Within r²SCAN, cubic Laves phase PuNi2 [Fd-3m] is found to have a bandgap calculated with spin–orbit coupling (SOC) of 0.00 eV.
Within HSE, a random solid solution of In0.933Y0.067N [P63mc] is found to have a bandgap calculated with spin–orbit coupling (SOC) of 0.95 eV.